According to r2SCAN ΔSCF on r2SCAN+rVV10 geometries, a Mo atom (bonded to 6 C) of intact adsorbed Mo(CO)6 on fluorinated monoclinic HfO2(-111) surface (18.3 F/nm²) (surface coverage 0.76 nm⁻²) (remark: not checked against measurements; the surface is metastable, as it has a lower form; a bond of the surface opens; less sure for a transition metal in a compound) has a core-level Mo 3d5/2 binding-energy shift (relative to Mo bonded to 6 C in gaseous hexacarbonylmolybdenum) of -0.10 eV, an initial-state part of the Mo 3d5/2 shift (relative to Mo bonded to 6 C in gaseous hexacarbonylmolybdenum) of 0.72 eV and a final-state (screening) part of the Mo 3d5/2 shift (relative to Mo bonded to 6 C in gaseous hexacarbonylmolybdenum) of -0.82 eV.
According to PBEsol ΔSCF on r2SCAN+rVV10 geometries, a Mo atom (in Cl2Mo; bonded to 2 Cl, and to 4 W of the surface) of reacted MoOCl4 (split into Cl2Mo (on W), O (on W) and 2 × Cl (on W)) on bare W(110) (coverage 0.88 per nm²) (remark: not checked against measurements; other products may be lower; less sure for a transition metal in a compound) has a vacuum-referenced Mo 3d5/2 BE shift (WF of the adsorbate-free surface added) from Mo coordinated to O and 4 Cl in MoOCl4 vapor of -7.17 eV.